zincblende gallium(III) nitride (110) surface, thickness t = 4.8 Å by PBEsol+D3 → calculated band gap 1.3 eV [experimental value: bulk GaN (zincblende, F-43m): band gap 3.3 eV (0 K)]
CoPdGe2 (P21, no. 4) by GGA-PBEsol → volume 14 Å³ per atom
Zr3Ti10Mo2N15 (P1, no. 1), closely spaced dopants by LDA (remark: doubtful: it includes the strain energy of another functional's geometry) → interaction energy of the pair (negative for attraction) 0.112 eV
ZrN (zirconium mononitride), (10-10)-oriented slab, t ≈ 8 Å, outermost Zr atoms replaced with Ta by vdW-DF-C09 → work function 3.4 eV